Simulation summary

Calculations on aluminum niobate (AlNbO4) in I41md, no. 109 with SCAN (remark: doubtful: it includes the strain energy of another functional's geometry) yield a formation energy per atom of -3.1 eV/atom.

Calculations on CaAl2Se3S in Ccc2 with PET-OMAD-S (machine-learned potential) yield a bulk modulus of 37 GPa.

Calculations on ZrPdNiGa intermetallic in F-43m, no. 216 with HSE06 yield a DOS within ~0.2 eV of EF of 0.564 states/eV per atom and a mean Fermi speed of 4.273 10⁵ m/s.

Calculations on YNbSe4 (yttrium niobium selenide) in I41/a, no. 88 with MACE-MPA-0+D3(BJ) (machine-learned potential) yield a min. optical phonon freq. at Γ (imag. as negative) of -37.95 1/cm.

With HSE06, we obtain for LaYHgZn intermetallic in F-43m, no. 216 a DOS within ~0.2 eV of EF of 0.878 states/eV per atom, a mean Fermi speed of 3.402 10⁵ m/s, a Voigt–Reuss–Hill shear modulus of 26.18 GPa, a VRH-averaged elastic modulus E of 68.21 GPa, a C11 of 82.60 GPa and a C12 of 45.16 GPa.

With optPBE-vdW, we obtain for ScRuNiZn intermetallic in Pmmm, no. 47 (remark: without LO-TO splitting) a highest optical phonon frequency at Γ of 265 1/cm.

Calculations on Ag2 Br2 Cl2 Hg1 in C2, no. 5 with GFN1-xTB (tight binding) (remark: doubtful: it relaxed to a cell whose proportions differ from the given one's by over 8%; without LO-TO splitting) yield a highest optical phonon frequency at Γ of 220 1/cm.

With PBEsol, we obtain for TiMo3 intermetallic in P4/mmm, no. 123 a θD from elastic constants of 432.1 K.

With PBEsol, we obtain for Pb6S5Se in C2/m a mean atomic volume of 26 Å³/atom.

Calculations on ZrWGe (zirconium tungsten germanide) in P-62m, no. 189 (on the lattice of TiWGe) with r²SCAN yield an intrinsic resistivity at 300 K of 91 uOhm cm.

With SevenNet-0 (machine-learned potential), we obtain for Mg6CdO7 (magnesium cadmium oxide) in I4/mmm, no. 139 a C44 of 82.56 GPa, a νH of 0.282, a longitudinal sound velocity vl (polycrystalline) of 7.707 km/s, a transverse elastic wave velocity in the polycrystal of 4.244 km/s and a θD from elastic constants of 644.7 K.

Calculations on InAlN2 in P3m1 (-0.5% biaxial strain in the (11-20) plane) with PBEsol yield a computed E_gap of 1.0 eV. When Al0.5In0.5N (alloy, wurtzite, P63mc) is measured, the optical gap is 2.56 eV (film, sputtered on sapphire, degenerate n-type 10^20-10^21 cm-3, Burstein-Moss shifted).

With Stillinger-Weber (force field), we obtain for Hg5 Se4 Te1 in R3m, no. 160 a C44 of 15.93 GPa, a νH of 0.343, a longitudinal sound velocity vl (polycrystalline) of 2.945 km/s, a transverse elastic wave velocity in the polycrystal of 1.440 km/s and a θD from elastic constants of 156.4 K.

Calculations on Li2TaNbO6 (lithium tantalum niobium oxide) in Imm2, no. 44 with AM05 yield an electron effective mass m* of 0.56 mₑ.

With r²SCAN, we obtain for C54 titanium disilicide (+2.4% uniaxial strain along [001], other dimensions held) a computed E_gap of 0.0 eV. Measurements on unstrained TiSi2 (face-centred orthorhombic, Fddd) find a band gap of 0 eV (a metal, no gap).

With r²SCAN, we obtain for Ca2BiSb2 (calcium bismuth antimonide) in Immm, no. 71 (remark: without LO-TO splitting) a highest optical phonon frequency at Γ of 182 1/cm.